Computed values

DFT (LDA) run on PaSO (F-43m) (remark: doubtful: it includes the strain energy of another functional's geometry) finished: energy of mixing from PaO2 and PaS2 in the Fm-3m structure = 521.8 meV/atom